First-principles data

amorphous gallium zinc oxide with an atomic Ga:Zn ratio of 2:1, O atom (bonded to 2 Ga and 1 Zn at 1.85 to 1.96 Å), defect-free, quenched sample 2 | LAK on r2SCAN geometries (remark: such values missed their lab check; a learned potential made the glass) | C_Q (e²qQ/h) of ¹⁷O: 5.34 MHz
amorphous phase of In-Ga-Zn-O with 4:2:3 cation stoichiometry, O atom (bonded to 1 In and 3 Zn at 1.89 to 2.18 Å), defect-free, quenched sample 3 | r2SCAN with semicore states (remark: such values missed their lab check; a learned potential made the glass) | C_Q (e²qQ/h) of ¹⁷O: 2.38 MHz
amorphous phase of In-Ga-Zn-O with 3:1:2 cation stoichiometry, O atom (bonded to 2 In and 1 Zn; to 3 In and 1 Zn without the defect; 2.50 Å from the defect) at an O vacancy (charge +2; the missing O was bonded to 2 In and 1 Ga; nearest metals In at 2.3 Å, In at 2.4 Å, Ga at 2.6 Å, Zn at 3.4 Å and Ga at 3.5 Å) | r²SCAN (remark: such values missed their lab check; a learned potential made the glass) | C_Q (e²qQ/h) of ¹⁷O: 5.02 MHz | η (EFG): 0.30
amorphous phase of In-Ga-Zn-O with 2:1:1 cation stoichiometry, O atom (bonded to 1 In, 1 Ga and 1 Zn; 3.78 Å from the defect) at an O vacancy (charge +2; the missing O was bonded to 1 In, 2 Ga and 1 Zn; nearest metals Ga at 2.1 Å, Ga at 2.2 Å, In at 2.7 Å, Ga at 3.0 Å and Zn at 3.1 Å) | r²SCAN (remark: such values missed their lab check; a learned potential made the glass; includes a lasting rearrangement of the glass) | C_Q (e²qQ/h) of ¹⁷O: 4.69 MHz | η (EFG): 0.51
amorphous indium gallium oxide with an atomic In:Ga ratio of 3:1, O atom (bonded to 4 In; 2.70 Å from the defect) at an O vacancy holding two H (charge +2; as one H on metal and a hydroxyl; the missing O was bonded to 1 In and 2 Ga; nearest metals In at 1.8 Å, Ga at 1.8 Å, Ga at 2.7 Å, Ga at 2.9 Å and Ga at 3.5 Å) | r²SCAN (remark: such values missed their lab check; a learned potential made the glass) | C_Q (e²qQ/h) of ¹⁷O: 1.46 MHz | η (EFG): 0.59
amorphous InGaZnO4 quenched at 3 K/ps, O atom (bonded to 2 Ga and 1 Zn; 2.48 Å from the defect) at an O vacancy (charge 0; the missing O was bonded to 1 In, 1 Ga and 2 Zn; nearest metals In at 1.5 Å, Ga at 1.8 Å, Zn at 2.2 Å, Zn at 2.7 Å and Ga at 3.5 Å) | r²SCAN (remark: such values missed their lab check; a learned potential made the glass; includes a lasting rearrangement of the glass) | C_Q (e²qQ/h) of ¹⁷O: -3.86 MHz | η (EFG): 0.77
amorphous phase of In-Ga-Zn-O with 1:1:2 cation stoichiometry, O atom (bonded to 3 In and 1 Zn; 3.25 Å from the defect) at interstitial H (charge -1; as H on metal; nearest metals Zn at 1.7 Å, In at 1.9 Å, Zn at 2.7 Å, Ga at 2.9 Å and Zn at 3.4 Å) | LAK on r2SCAN geometries (remark: such values missed their lab check; a learned potential made the glass; usually not the lowest form at this charge; includes a lasting rearrangement of the glass) | C_Q (e²qQ/h) of ¹⁷O: -1.01 MHz
amorphous phase of In-Ga-Zn-O with 3:1:1 cation stoichiometry, O atom (bonded to 3 In; 2.98 Å from the defect) at interstitial H (charge -1; as a hydroxyl; nearest metals In at 2.6 Å, In at 2.6 Å, In at 3.2 Å, Ga at 3.3 Å and Zn at 3.7 Å) | r²SCAN (remark: such values missed their lab check; a learned potential made the glass; metals trap two of the electrons, and in HSE06 such forms are almost never as stable as charge +1) | C_Q (e²qQ/h) of ¹⁷O: 5.16 MHz | η (EFG): 0.21